First-principles data

Compound, Space group, Case, Theory, Remark, Isotropic ³¹P hyperfine coupling constant [MHz], Axial hyperfine parameter b of phosphorus-31 (with A∥ = a + 2b) [MHz]
zinc-blende GaP, -, "substitutional Pt on the Ga site, charge -2, spin 1/2, about Cs symmetry, nucleus: P with 3 Ga at 2.31 to 2.33 Å and 1 Pt at 2.32 Å, 2.32 Å from the atom with the most spin, mean of 2 alike", PBEsol on HSE06 geometries, the isotropic part lacks core polarization; in a test radical the isotropic part was over 25% off the all-electron value, 30.5, 14.8
zinc-blende InP, F-43m, "In on P's site, charge -1, spin 1/2, about Cs symmetry, nucleus: P with 4 In at 2.56 to 2.57 Å, 4.26 Å from the atom with the most spin, mean of 2 alike", DD-PBE0 on HSE06 geometries, the isotropic part lacks core polarization, 77.7, 20.3